TaNb₂ [Fd3̄m] by r²SCAN -> mean density of states in a window of roughly ±0.4 eV centred on EF 0.881 states/eV per atom, Γ-point frequency of the computational cell's topmost phonon branch 351.9 1/cm
ThCr2Si2-type SmIr₂Si₂ by HSEsol -> average volume per atom 17 Å³/atom